First-principles data

With r²SCAN, we obtain for the (-112) face of SnGe4O10 [P-1] a surface energy σ of 1.1 J/m2. With r²SCAN, we obtain for the (110) face of Ti4Nb3Al9 [P4/mmm] a surface energy σ of 1.8 J/m2. With r²SCAN, we obtain for the (116) face of Ti4WIr3 [I4/mmm] a surface energy σ of 2.6 J/m2. With r²SCAN, we obtain for the (010) face of LaPdIn4 [Cmcm] a surface energy σ of 0.8 J/m2. Calculations on the (001) face of Hf2Ni6Pt [C2/m] (without spin polarization) with r²SCAN yield a surface energy σ of 2.3 J/m2. With r²SCAN, we obtain for the (0001) surface of Zr2Al4C5 [R-3m] a surface energy σ of 1.2 J/m2. With r²SCAN, we obtain for the (22-1) surface of CuCd8In15Br32 [Cm] a surface energy σ of 0.1 J/m2. Calculations on the (111) surface of Hf2CoIn [Fm-3m] with r²SCAN+rVV10 yield a surface energy σ of 1.9 J/m2.